Computed values

With LDA, we obtain for NiSi [Pmmn] a density of states within about 0.2 eV of the Fermi energy of 0.267 states/eV per atom and an average v_F of 5.965 10⁵ m/s.
With r²SCAN, we obtain for SbB4P3As2 [R3m, rhombohedral] (6 GPa) a density of states within about 0.2 eV of the Fermi energy of 0.100 states/eV per atom.
Calculations on marcasite iron ditelluride [Pnnm, orthorhombic] with PBEsol yield a density of states within about 0.2 eV of the Fermi energy of 0.126 states/eV per atom, a VRH shear modulus G of 81.74 GPa, a Young's modulus (Voigt–Reuss–Hill average) of 196.9 GPa, a Poisson's ratio (Hill) of 0.204, a longitudinal acoustic velocity (polycrystalline average) of 5.102 km/s and a transverse elastic wave velocity in the polycrystal of 3.110 km/s.
Calculations on YAgNi [Imma] with PBEsol yield a density of states within about 0.2 eV of the Fermi energy of 0.671 states/eV per atom, a VRH shear modulus G of 39.26 GPa, a Young's modulus (Voigt–Reuss–Hill average) of 105.1 GPa, an orientationally averaged unscreened plasma frequency of 3.815 eV, a direction-averaged ρλ of 13.64 10⁻¹⁶ Ω m² and a Poisson's ratio (Hill) of 0.339.